{"formula": "Tl₂Ti(IO₃)₆", "sg": "R3̄", "xc": "r2SCAN", "I-site Vzz [×10²¹ V/m²]": -56.4, "η of the EFG at I": 0.38, "absolute value of the nuclear quadrupole coupling constant of iodine [MHz]": 939, "position of the highest-frequency peak in the iodine NQR spectrum [MHz]": 274}